Simulation summary

At the G0W0@ωB97X-D3(BJ)//ωB97X-D3(BJ) level, gaseous Ge(hmds) (name: (bis(trimethylsilyl)amido)germanium) (remark: not checked against measurements) shows a binding energy of occupied level 7 counted down from the HOMO, degenerate levels counted once of 11.4 eV, a binding energy of occupied level 8 counted down from the HOMO, degenerate levels counted once of 11.6 eV, a binding energy of occupied level 9 counted down from the HOMO, degenerate levels counted once of 11.9 eV, a binding energy of occupied level 10 counted down from the HOMO, degenerate levels counted once of 13.5 eV, a binding energy of occupied level 11 counted down from the HOMO, degenerate levels counted once of 13.8 eV and a binding energy of occupied level 12 counted down from the HOMO, degenerate levels counted once of 14.2 eV.
At the G0W0@ωB97X-D3(BJ)//ωB97X-D3(BJ) level, gaseous Si(O)MeCl (name: chloro(methyl)oxosilicon) shows a binding energy of occupied level 7 counted down from the HOMO, degenerate levels counted once of 15.7 eV and a binding energy of occupied level 8 counted down from the HOMO, degenerate levels counted once of 16.9 eV.
According to G0W0@ωB97X-D3(BJ)//ωB97X-D3(BJ), gaseous B(NMe3) (name: (trimethylamine)boron) (remark: not checked against measurements) has a binding energy of occupied level 7 counted down from the HOMO, degenerate levels counted once of 14.4 eV, a binding energy of occupied level 8 counted down from the HOMO, degenerate levels counted once of 15.3 eV, a binding energy of occupied level 9 counted down from the HOMO, degenerate levels counted once of 17.2 eV, a binding energy of occupied level 10 counted down from the HOMO, degenerate levels counted once of 18.2 eV, a binding energy of occupied level 11 counted down from the HOMO, degenerate levels counted once of 21.3 eV and a binding energy of occupied level 12 counted down from the HOMO, degenerate levels counted once of 24.1 eV.
According to G0W0@ωB97X-D3(BJ)//ωB97X-D3(BJ), gaseous IrHF2 (name: difluorohydridoiridium) (remark: not checked against measurements) has a binding energy of occupied level 7 counted down from the HOMO, degenerate levels counted once of 14.7 eV, a binding energy of occupied level 8 counted down from the HOMO, degenerate levels counted once of 14.9 eV, a binding energy of occupied level 9 counted down from the HOMO, degenerate levels counted once of 15.2 eV, a binding energy of occupied level 10 counted down from the HOMO, degenerate levels counted once of 15.5 eV, a binding energy of occupied level 11 counted down from the HOMO, degenerate levels counted once of 15.6 eV and a binding energy of occupied level 12 counted down from the HOMO, degenerate levels counted once of 16.8 eV.
According to G0W0@ωB97X-D3(BJ)//ωB97X-D3(BJ), gaseous Rh(C5Me5)(CO)2 (name: dicarbonyl(pentamethylcyclopentadienyl)rhodium) (remark: not checked against measurements) has a binding energy of occupied level 7 counted down from the HOMO, degenerate levels counted once of 11.9 eV, a binding energy of occupied level 8 counted down from the HOMO, degenerate levels counted once of 12.0 eV, a binding energy of occupied level 9 counted down from the HOMO, degenerate levels counted once of 12.7 eV, a binding energy of occupied level 10 counted down from the HOMO, degenerate levels counted once of 13.1 eV, a binding energy of occupied level 11 counted down from the HOMO, degenerate levels counted once of 13.5 eV and a binding energy of occupied level 12 counted down from the HOMO, degenerate levels counted once of 14.1 eV.
According to G0W0@ωB97X-D3(BJ)//ωB97X-D3(BJ), gaseous SiH(NH2)3 (name: triaminosilane) has a binding energy of occupied level 7 counted down from the HOMO, degenerate levels counted once of 16.3 eV, a binding energy of occupied level 8 counted down from the HOMO, degenerate levels counted once of 16.9 eV and a binding energy of occupied level 9 counted down from the HOMO, degenerate levels counted once of 17.9 eV.
At the G0W0@ωB97X-D3(BJ)//ωB97X-D3(BJ) level, gaseous OsBr3 (name: osmium tribromide) (remark: not checked against measurements) shows a binding energy of occupied level 7 counted down from the HOMO, degenerate levels counted once of 11.0 eV, a binding energy of occupied level 8 counted down from the HOMO, degenerate levels counted once of 11.4 eV, a binding energy of occupied level 9 counted down from the HOMO, degenerate levels counted once of 11.6 eV, a binding energy of occupied level 10 counted down from the HOMO, degenerate levels counted once of 11.7 eV, a binding energy of occupied level 11 counted down from the HOMO, degenerate levels counted once of 11.9 eV and a binding energy of occupied level 12 counted down from the HOMO, degenerate levels counted once of 12.2 eV.
At the G0W0@ωB97X-D3(BJ)//ωB97X-D3(BJ) level, gaseous Mo(NtBu)Me2 (name: (tert-butylimido)dimethylmolybdenum) (remark: not checked against measurements) shows a binding energy of occupied level 7 counted down from the HOMO, degenerate levels counted once of 10.4 eV, a binding energy of occupied level 8 counted down from the HOMO, degenerate levels counted once of 10.6 eV, a binding energy of occupied level 9 counted down from the HOMO, degenerate levels counted once of 12.4 eV, a binding energy of occupied level 10 counted down from the HOMO, degenerate levels counted once of 12.6 eV, a binding energy of occupied level 11 counted down from the HOMO, degenerate levels counted once of 13.3 eV and a binding energy of occupied level 12 counted down from the HOMO, degenerate levels counted once of 13.4 eV.